First-principles data

According to HSE, Sc on Sn's site in rutile SnO2 (P42/mnm) (charge 0, spin 1/2, about Cs symmetry, nucleus: Sn with 6 O at 2.05 to 2.07 Å, 4.84 Å from the atom with the most spin, mean of 2 alike) (remark: the isotropic part lacks core polarization) has an a_iso(¹¹⁹Sn) of 18.4 MHz and an anisotropic part (A∥ − a)/2 of the ¹¹⁹Sn hyperfine interaction of -0.98 MHz.